Simulation summary

## In-Mn-Rh compound InMn₂Rh₃ (P4/mmm, no. 123), +1.6% uniaxial strain along [001]
BLYP results
density of states within about 0.2 eV of the Fermi level: 0.645 states/eV per atom
spin polarisation near the Fermi level: 71.17 %
largest spin moment on one atom: 3.409 μB

## Ag₂AsCuS₄ (Fmm2, no. 42)
PBEsol results
volume: 20 Å³/atom